CsRbIrCl4Br2 (space group I-4m2) by DFT (LDA) (remark: doubtful: it includes the strain energy of another functional's geometry) => formation energy -1.4 eV/atom
Zr3TaIn2C2 (space group P3m1) by DFT-PBEsol => formation energy -0.7 eV/atom
LuPt2Ge2 (space group I4/mmm) by r²SCAN-L (remark: doubtful: it includes the strain energy of another functional's geometry) => formation energy -0.7 eV/atom
Zr3IrCo2 (space group P-3m1) by DFT-PBEsol (remark: not the ground state) => formation energy -0.5 eV/atom
Zr6FeBi2 (space group P-62m) by LAK (remark: doubtful: it includes the strain energy of another functional's geometry) => formation energy -0.1 eV/atom
Ba3NdZn4 (space group P4/mmm) by SevenNet-0 (machine-learned potential) => formation energy -0.2 eV/atom
RbBe4As3 (space group P4/mmm) by DFT-PBEsol => formation energy -0.3 eV/atom
Ge3SeTe2 (space group Immm) by AM05 => formation energy -0.1 eV/atom
La2OsRhSi4 (space group Amm2) by SevenNet-0 (machine-learned potential) => formation energy -0.8 eV/atom
Pt2S3Te (space group P3m1) by HSE06+D3(BJ) (remark: doubtful: it relaxed to a cell whose proportions differ from the given one's by over 8%) => formation energy -0.5 eV/atom
RbK4LiAs2 (space group R-3m) by optB86b-vdW (remark: doubtful: it includes the strain energy of another functional's geometry) => formation energy -0.4 eV/atom
V2PdAuS4 (space group P-31m) by DFT-r2SCAN => formation energy -0.8 eV/atom
Cu3AsS3Se (space group Aem2) by PET-OMat-S (machine-learned potential) => formation energy -0.2 eV/atom
Ag3Cu3Ga2 (space group Pmmm) by WC (remark: doubtful: it includes the strain energy of another functional's geometry) => formation energy 0.0 eV/atom
Mg3GaN3 (space group P63/mmc) by PET-OMat-S (machine-learned potential) => formation energy -0.6 eV/atom
Au8Cd3 (space group C2/m) by DFT-HSE06 => formation energy -0.2 eV/atom
CsYCl2Br2 (space group R3m) by DFT-r2SCAN => formation energy -2.3 eV/atom
Hg3ZnS4 (space group Amm2), Ima2-ordered by BEEF-vdW (remark: doubtful: it includes the strain energy of another functional's geometry) => formation energy -0.2 eV/atom
Sr2Rh4CuSb3 (space group P-4m2) by SevenNet-l3i5 (machine-learned potential) => formation energy -0.6 eV/atom
Ca3Mg (space group Cmcm) by DFT-r2SCAN => formation energy 0.0 eV/atom
Sn2BeCd3Se6 (space group P3m1) by PET-MAD-S 1.6 (machine-learned potential) => formation energy -0.5 eV/atom
2H-VTe2 by DFT (LDA) => formation energy -0.3 eV/atom
IrCo2Cu2Al (space group Imm2) by DFT-r2SCAN => formation energy 0.0 eV/atom
Mg4Ir8Al3Si (space group Pm-3m) by OFR2 (remark: doubtful: it includes the strain energy of another functional's geometry) => formation energy -0.7 eV/atom